DFT results

formula  functional  remark  result
a-Si₀.₉Al₀.₁O₁.₉₅ on gallium nitride  r2SCAN meta-GGA  a learned potential made the glass  insulator density 2.259 g/cc; insulator ε_∞ 2.162
calcium zirconate/KₓAg₁₋ₓTaO₃ (x = 0.5) heterojunction, strained to KTaO₃ (001)  a dielectric-dependent hybrid + spin-orbit coupling  this method failed a lab check: barrier for electrons  conduction-band edge of K₀.₅Ag₀.₅TaO₃ above that of CaZrO₃ -2.017 eV
I-42d MgGeP2(100) on P63/mmc MgMoN2(10-10)  r2SCAN+rVV10  -  work of separation per unit area 1.46 J/m²; minimum distance across the interface d_min 2.42 Å; interfacial dipole 1.65 eV
P-4m2 Ga2AsP(100) [zincblende (110)] on F-43m BeTe(110)  HSE06 hybrid DFT  not checked against measurements  valence-band edge of Ga₂AsP above that of BeTe -0.05 eV; conduction-band edge of Ga₂AsP above that of BeTe -0.67 eV
interface between Sc₃Fe and a-HfO₂  r2SCAN meta-GGA  a learned potential made the glass; this method failed a lab check: effective work function on HfO₂  effective work function 3.408 eV
film of lutetium oxide (100) on titanium trisulfide (001)  r2SCAN+rVV10  -  work of separation per unit area 0.64 J/m²; minimum distance across the interface d_min 1.55 Å; interfacial dipole -0.82 eV
film of molybdenum digermanide (001) on bcc tungsten(110)  r2SCAN+rVV10  -  work of separation per unit area 4.33 J/m²; minimum distance across the interface d_min 2.45 Å; contact potential across the interface -0.74 eV
film of trigonal lanthanum oxide (0001) on gold(100)  r2SCAN+rVV10  this method missed its lab check  ion-clamped dielectric constant of the film perpendicular to its plane 4.42
barium stannate/BaHfₓTi₁₋ₓO₃ (x = 0.75) heterojunction, strained to BaSnO₃ (001)  a dielectric-dependent hybrid + spin-orbit coupling  -  valence-band edge of BaSnO₃ above that of BaHf₀.₇₅Ti₀.₂₅O₃ -0.266 eV; computed band gap of BaSnO₃ 3.031 eV; computed band gap of BaHf₀.₇₅Ti₀.₂₅O₃ 4.411 eV
Sn(100) on InTaO4(010) (wolframite structure)  r2SCAN+rVV10  -  metal–substrate distance 2.23 Å
Pnma Ni2Si(001) on F-43m LuNiSb(110)  r2SCAN+rVV10  -  minimum distance across the interface d_min 2.32 Å; interfacial dipole 0.69 eV
H-terminated diamond(110)/Hf₃Si₂ interface  r2SCAN with HSE06 band edges  this method failed its lab check  n-SBH 4.83 eV; p-SBH 0.47 eV